Simulation summary

PBE+D3(BJ) predicts that a neutral O interstitial in cristobalite-type BPO4 in I-4 (48-atom cell, from the pure elements) (remark: doubtful: it includes the strain energy of another functional's geometry) has an E$_f$ of 2.73 eV. PET-OMat-S (machine-learned potential) gives a neutral Ga vacancy defect (6-fold site) in Pt$_2$Ga$_3$ in No. 164 (30-atom host supercell, Pt-rich regime) an E$_f$ of 0.09 eV. rev-vdW-DF2 gives neutral antisite Te on the Sn sublattice in SnSb$_2$Te$_4$ in No. 166 (28-atom supercell, referenced to the pure elements) an E$_f$ of 1.41 eV. RPBE predicts that a neutral missing P atom (v_P) (site 2 of 3) in tetragonal AgBe4Li3P4 in I4mm (relative to the pure elements, supercell of 24 atoms) (remark: doubtful: it includes the strain energy of another functional's geometry) has an E$_f$ of 3.22 eV. revPBE+D3(BJ) predicts that a neutral F interstitial in MgZnSi2O6 in R3 (40-atom cell, from the pure elements) (remark: doubtful: it includes the strain energy of another functional's geometry) has an E$_f$ of 2.52 eV. MACE-MPA-0 (machine-learned potential) predicts that neutral antisite Te on the S sublattice in a sheet of Ga$_6$Te$_3$SeS$_2$ (36-atom supercell, referenced to the pure elements) has an E$_f$ of 0.15 eV. DFT (LDA) predicts that a neutral W vacancy defect in TaWN$_2$ in No. 44 (32-atom supercell, referenced to the pure elements) (remark: doubtful: it includes the strain energy of another functional's geometry) has an E$_f$ of -1.10 eV. MACE-MPA-0 (machine-learned potential) predicts that a neutral Ge vacancy defect (site 1 of 7) in ordered Sn$_{0.125}$Ge$_{0.875}$ in No. 156 (32-atom host supercell, Sn-rich regime) has an E$_f$ of 2.01 eV. DFT-PBE gives a neutral H interstitial in KYPt2P2 in Pmm2 (24-atom cell, from the pure elements) an E$_f$ of 0.28 eV. revTPSS predicts that a neutral As vacancy defect in Ga$_3$AlP$_3$As in No. 160 (32-atom supercell, referenced to the pure elements) (remark: doubtful: it includes the strain energy of another functional's geometry) has an E$_f$ of 3.54 eV. DFT (LDA) predicts that a neutral In vacancy defect (site 3 of 3) in ordered In$_{0.5}$Ga$_{0.5}$As in No. 156 (36-atom supercell, referenced to the pure elements) (remark: doubtful: it includes the strain energy of another functional's geometry) has an E$_f$ of 3.21 eV. PET-OMat-S (machine-learned potential) gives a neutral Si vacancy defect (site 2 of 2) in HfZrSi$_2$O$_8$ in No. 119 (36-atom supercell, referenced to the pure elements) an E$_f$ of 14.57 eV. PET-OMat-S+D3(BJ) (machine-learned potential) predicts that a neutral Ga vacancy defect (site 3 of 4) in ordered GaSe$_{0.75}$S$_{0.25}$ in No. 160 (32-atom supercell, referenced to the pure elements) has an E$_f$ of 2.56 eV. rVV10 gives a neutral Ag vacancy defect in ReAg$_2$Cl$_6$ in No. 148 (36-atom supercell, referenced to the pure elements) (remark: not the ground state) an E$_f$ of 0.48 eV. DFT-r2SCAN predicts that a neutral N vacancy (site 1 of 2) in TaNbN in P31m (27-atom cell, from the pure elements) has an E$_f$ of 3.64 eV. DFT-PBE gives a neutral As vacancy (site 3 of 4) in Ga4AlPAs4 in P1 (30-atom cell, from the pure elements) (remark: doubtful) an E$_f$ of 2.86 eV. SevenNet-l3i5 (machine-learned potential) predicts that the neutral As self-interstitial in In$_6$AlAs$_7$ in No. 119 (28-atom supercell, referenced to the pure elements) has an E$_f$ of 2.10 eV. PBE+D3 predicts that a neutral Sb vacancy (site 2 of 2) in Bi2Sb2Se3Te3 in Cm (30-atom cell, from the pure elements) (remark: doubtful: it includes the strain energy of another functional's geometry) has an E$_f$ of 2.02 eV. PET-OMat-S (machine-learned potential) predicts that a neutral Be vacancy defect in MgBe$_2$As$_2$ in No. 164 (45-atom supercell, referenced to the pure elements) has an E$_f$ of 0.97 eV. DFT-PBE predicts that a neutral C vacancy defect in Nb$_2$C in No. 164 (27-atom host supercell, C-rich regime) has an E$_f$ of 2.74 eV. DFT-r2SCAN predicts that a neutral Al vacancy in HfNbAlC in P-3m1 (32-atom cell, from the pure elements) has an E$_f$ of 3.22 eV. MACE-MPA-0 (machine-learned potential) gives a neutral O vacancy (site 5 of 6) in HfZr3O8 in Pmm2 (24-atom cell, from the pure elements) an E$_f$ of 5.68 eV. DFT-PBE predicts that a neutral Cd vacancy defect in CdSiN$_2$ in No. 160 (28-atom supercell, referenced to the pure elements) has an E$_f$ of 1.46 eV. DFT-PBEsol gives the neutral Ga self-interstitial in Ga$_2$Al$_3$AsSb$_4$ in No. 8 (30-atom supercell, referenced to the pure elements) (remark: doubtful) an E$_f$ of 1.50 eV.